Computed values

compound  space group  method  Voigt–Reuss–Hill shear modulus [GPa]  Hill Young's modulus E_H [GPa]  ν_VRH  empirical-model Hv [GPa]
ordered Ga0.5Al0.5As0.5Sb0.5  No. 6  SevenNet-l3i5 (machine-learned potential)  23.59  61.54  0.304  3.563